Q: What does GGA-PBEsol give for YAl in Pm-3m?
A: The density of states within about 0.4 eV of the Fermi energy is 0.427 states/eV per atom, the G_Hill is 38.93 GPa, the E_VRH is 98.02 GPa, the elastic tensor component C11 is 88.33 GPa, the elastic tensor component C12 is 57.53 GPa and the elastic tensor component C44 is 71.06 GPa.